First-principles data

Crystal; Symmetry; Theory; Remark; Result
CdIn4P4S; R3m, no. 160; r2SCAN and r2SCAN+rVV10; signs depend on the cell's orientation; "33 component of the linear electro-optic tensor r -3.06 pm/V; 22 component of the linear electro-optic tensor r 2.35 pm/V; 51 component of the linear electro-optic tensor r 1.82 pm/V; 13 component of the linear electro-optic tensor r 1.77 pm/V"
α-BiB3O6; -; r²SCAN; signs depend on the cell's orientation; "52 component of the linear electro-optic tensor r 1.28 pm/V; 43 component of the linear electro-optic tensor r -1.24 pm/V"